With PBEsol, we obtain for YIr2Sn [I4/mmm] (remark: without LO-TO splitting) a maximum zone-center phonon frequency (no LO-TO splitting) of 228 cm-1.
Calculations on CuGa3P2Te2 [P-4m2] (on the lattice of CuGa3P2Se2) with r2SCAN (remark: without LO-TO splitting) yield a maximum zone-center phonon frequency (no LO-TO splitting) of 394 cm-1.
Calculations on cubic MgHg3Te4 [P-43m, cubic] with PET-OMAD-S (machine-learned potential) (remark: without LO-TO splitting) yield a maximum zone-center phonon frequency (no LO-TO splitting) of 234 cm-1.
Calculations on In4HfO8 [C2/m] with r2SCAN (remark: without LO-TO splitting) yield a maximum zone-center phonon frequency (no LO-TO splitting) of 739 cm-1.